{"formula": "gas-phase dissociative electron attachment e⁻ + GeCl2(OMe) → GeCl2 + OCH3⁻", "xc": "PBE0-D3(BJ)//ωB97X-D3(BJ)", "remark": "not checked against measurements", "thermodynamic threshold energy at 0 K [eV]": 0.24}
{"formula": "MoH3⁻ formation by electron attachment to gas-phase MoH4 with loss of a neutral hydrogen atom", "xc": "ωB97M-V//ωB97X-D3(BJ)", "remark": "not checked against measurements", "thermodynamic threshold energy at 0 K [eV]": 1.30}